First-principles data

DFT-PBEsol run on YSc₂Cu₃O₆ [C2/m] (remark: doubtful: it relaxed to a cell whose proportions differ from the given one's by over 8%) finished: longitudinal speed of sound in a polycrystal = 6.406 km/s, transverse speed of sound in a polycrystal = 2.978 km/s, elastic Debye temperature = 421.0 K
PET-OMat-S (machine-learned potential) run on AgAl₇ [Fm3̄m] finished: longitudinal speed of sound in a polycrystal = 5.274 km/s, transverse speed of sound in a polycrystal = 2.405 km/s, elastic Debye temperature = 316.2 K
PET-OMAD-S (machine-learned potential) run on zinc-blende CuI, under an applied pressure of 0.5 GPa finished: longitudinal speed of sound in a polycrystal = 3.434 km/s, transverse speed of sound in a polycrystal = 1.575 km/s, elastic Debye temperature = 178.0 K; vs experiment: CuI (zincblende, F-43m) at ambient pressure: longitudinal speed of sound = 2.797 km/s (single crystal, 300 K, Hill average of single-crystal constants, ultrasonic pulse), Debye temperature = 181 K
DFT-PBEsol run on Mg6Ti2NbPb3 [C2/m] finished: longitudinal speed of sound in a polycrystal = 4.459 km/s, transverse speed of sound in a polycrystal = 2.615 km/s, elastic Debye temperature = 317.1 K